Calculations on an In atom (bonded to 5 O at 2.07 to 2.25 Å) in a-In–Ga–Zn–O with cation ratio In:Ga:Zn = 4:1:1 (undefected host, quenched structure no. 6) with r2SCAN meta-GGA (remark: such values missed their lab check, which had only other elements; a learned potential made the glass) yield a nuclear quadrupole interaction constant C_Q(¹¹⁵In) of 332 MHz and a quadrupolar asymmetry parameter η_Q of 0.21.

Calculations on wz-CdS (P6_3mc) with Ga substituting on 6.25% of the Cd sites, 1.2×10²¹ cm⁻³ (periodically arranged neutral impurities, cell dimensions from r2SCAN+rVV10 for the undoped crystal, no spin-orbit interaction) with LAK on r2SCAN geometries (remark: the same calculation in HSE06 missed its lab check; the mass is rough, as the band is strongly mixed) yield an optical effective mass of electrons m*_opt of 0.505 m₀ and a bare plasma energy of 1.85 eV.